V-Zn compound VZn₆ [R-3, No. 148], (0001) surface plane | r2SCAN+rVV10 | work function 4.5 eV
Ni4In [I4/m], (100) surface | r²SCAN | work function 4.3 eV
C54 titanium digermanide, (131) surface plane | r²SCAN | work function 4.3 eV
tetragonal yttrium disilicide, (112) surface plane | r²SCAN | work function 4.0 eV [experimental value: YSi2 (phase not stated): work function = 3 eV]
La₄Ge₃Sb [Cmmm, No. 65], (241) surface plane | r²SCAN | work function 3.1 eV
Ca-Ni compound CaNi₃ [R-3m, No. 166], (10-11) surface plane | r²SCAN | work function 2.9 eV
Sc2AlSi2 [P4/mbm], (100) surface | r²SCAN | work function 4.3 eV
Y-Co-In compound Y₆Co₂In [Immm, No. 71], (100) surface plane | r²SCAN | work function 3.0 eV
hafnium titanium arsenide (HfTiAs) [Pnma, No. 62], (001) surface plane | r²SCAN | work function 4.0 eV
Mg-Pt-In compound MgPtIn [Pnma, No. 62], (013) surface plane | r2SCAN+rVV10 | work function 4.3 eV
D019 Fe₃Sn, (21-30) surface plane | r²SCAN | work function 4.3 eV
YHf2B6 [P6/mmm], (11-26) surface | PBEsol | work function 3.6 eV
Ni2Ga3Ge [R3m], (11-20) surface, no spin | r²SCAN | work function 4.7 eV
tantalum vanadium carbide (TaV₃C₂) [Imma, No. 74], (031) surface plane | r²SCAN | work function 4.2 eV
La3Pt4In7 [C2/m], (112) surface | r2SCAN+rVV10 | work function 3.9 eV
Tl (elemental thallium) [P6₃/mmc, No. 194], (11-23) surface plane | r2SCAN+rVV10 | work function 3.7 eV [experimental value: Tl (P63/mmc): work function = 3.68 eV (photoelectric)]